Calculated properties

Si₂Ge≡Ge• centre near the SiO2/relaxed Si0.5Ge0.5(001) interface, 0.9 Å into the Si0.5Ge0.5 from interface 1, total charge -1, reaction: Ge-H + H in a bond of the channel → bare Ge + H2 / HISS (remark: one path at one site in one model; the bonds that change differ from those named; the same calculation in HSE06 missed its lab check) / energy of the initial state relative to the neutral dangling bond alone, H2 in the gas and an electron at the conduction edge of Si0.5Ge0.5 -0.23 eV / energy of the transition state relative to the neutral dangling bond alone, H2 in the gas and an electron at the conduction edge of Si0.5Ge0.5 0.36 eV / energy of the final state relative to the neutral dangling bond alone, H2 in the gas and an electron at the conduction edge of Si0.5Ge0.5 -0.07 eV